## NiSi2 [Fm-3m]
WC results
density of states within about 0.4 eV of the Fermi level: 0.268 states/eV per atom

## KMnS2 [C2/c]
DFT-HSE06 results
calculated band gap: 0.65 eV

## NiPdSi2 [Pmn21]
PET-OMat-S (machine-learned potential) results
remark: without LO-TO splitting
highest zone-center phonon: 416 cm⁻¹

## ZnSiPAs [Cc]
DFT-r2SCAN results
hole mass (harmonic mean over directions): 0.238 m_e